monoclinic Ga2Mg2SrN4 (space group #8) | r²SCAN | strongest infrared line 463 cm-1 | strongest infrared line's intensity 1323 km/mol | total infrared intensity 8358 km/mol | highest polar longitudinal frequency 737 cm-1
triclinic Ti3O5F (space group #2) | r²SCAN+U and HSE06 | strongest infrared line 223 cm-1 | strongest infrared line's intensity 2187 km/mol | total infrared intensity 15012 km/mol | highest polar longitudinal frequency 846 cm-1
BaBi2O6 (space group Fddd) | r²SCAN | strongest infrared line 426 cm-1 | strongest infrared line's intensity 1089 km/mol | total infrared intensity 5470 km/mol | highest polar longitudinal frequency 578 cm-1
FeSi-type RuSi (space group #198) | r²SCAN | strongest infrared line 318 cm-1 | strongest infrared line's intensity 884 km/mol | total infrared intensity 2502 km/mol | highest polar longitudinal frequency 466 cm-1
rhombohedral PdGeF6 (space group #148) | r²SCAN and HSE06 | strongest infrared line 578 cm-1 | strongest infrared line's intensity 856 km/mol | total infrared intensity 2231 km/mol | highest polar longitudinal frequency 681 cm-1
tetragonal AgSb2F11 (space group #140) | r²SCAN | strongest infrared line 655 cm-1 | strongest infrared line's intensity 610 km/mol | total infrared intensity 2617 km/mol | highest polar longitudinal frequency 709 cm-1
cubic Fe5CuO8 (space group #216) | PBEsol+U | strongest infrared line 315 cm-1 | strongest infrared line's intensity 4765 km/mol | total infrared intensity 11506 km/mol | highest polar longitudinal frequency 589 cm-1
triclinic Al2Si4O12 (space group #2) | r²SCAN+rVV10 and r²SCAN | strongest infrared line 1045 cm-1 | strongest infrared line's intensity 2512 km/mol | total infrared intensity 12496 km/mol | highest polar longitudinal frequency 1221 cm-1
Li6MoN4 (space group P42/nmc) | r²SCAN | strongest infrared line 459 cm-1 | strongest infrared line's intensity 2452 km/mol | total infrared intensity 8537 km/mol | highest polar longitudinal frequency 882 cm-1
spinel Y2CdSe4 (space group Fd-3m) | r²SCAN+rVV10 and r²SCAN | strongest infrared line 160 cm-1 | strongest infrared line's intensity 1557 km/mol | total infrared intensity 2043 km/mol | highest polar longitudinal frequency 246 cm-1
Na2CuP (space group Cmcm) | r²SCAN | strongest infrared line 311 cm-1 | strongest infrared line's intensity 266 km/mol | total infrared intensity 932 km/mol | highest polar longitudinal frequency 396 cm-1
monoclinic MnSe2O8 (space group #12) | r²SCAN+rVV10 and HSE06 | strongest infrared line 504 cm-1 | strongest infrared line's intensity 1956 km/mol | total infrared intensity 6580 km/mol | highest polar longitudinal frequency 1036 cm-1